BaPtTe (I4₁md, no. 109) by HSE06 -> bulk modulus B 65 GPa
Lu2AsTe (R3m) by r2SCAN+SOC -> N(E) within ~0.2 eV of EF 0.440 states/eV per atom, mean Fermi speed 4.387 10⁵ m/s
rhombohedral perovskite LaGaO₃, under biaxial strain of +3.6% in the (0001) plane by WC -> calculated Eg^dir 2.788 eV [measured: unstrained LaGaO3 (orthorhombic perovskite, Pnma): band gap = 4.4 eV]
Ti₂Ge₅C₇ (R3m, no. 160), under biaxial strain of -2.4% in the (0001) plane by r²SCAN -> static dielectric constant ε0 15.0
Sr2STe (P4/mmm) by r2SCAN+D3(BJ) -> calculated band gap 2.38 eV
In₆N₃PAs₂ (P31m, no. 157) by PBEsol -> volume per atom 20.9 Å^3/atom
CaGeTe₂ (Pm, no. 6) by HSE06 -> calculated band gap 1.28 eV
Sr₂IrAuC (P4/mmm, no. 123) by r²SCAN -> lattice constant a 5.490 Å, length of lattice vector c 3.835 Å, calculated density 8.281 g/cc, average distance from each atom to its closest neighbor 2.535 Å